Computed values

* Hf₂Zr₂TiWN₆ (C2): vdW-DF-cx N(E) within ~0.4 eV of EF 0.367 states/eV per atom, HfZrTiN₃–HfZrWN₃ mixing energy (Imm2 endmembers as reference) -11.62 meV atom⁻¹
* HfFe2 (Fd-3m), Zr substituting for Hf, 12.5% Zr: DFT (LDA) N(E) within ~0.4 eV of EF 1.246 states/eV per atom, spin polarization around the Fermi energy -13.39 %, M_tot per cell 14.63 Bohr magnetons, largest local spin magnetic moment μ_spin 1.051 Bohr magnetons
* Hf2Ti6C5 (R-3m): WC N(E) within ~0.4 eV of EF 0.491 states/eV per atom
* Hf₄Co₇Ge₆ (Im3̄m): DFT-PBE N(E) within ~0.4 eV of EF 0.450 states/eV per atom